compound & symmetry & method & formation energy [eV per atom] \\
\hline
monoclinic Fe3Al2B2 & P2/m & r2SCAN meta-GGA & -0.3 \\
monoclinic Mg4Sn3GeN8 & Pm & r2SCAN+rVV10 & -0.6 \\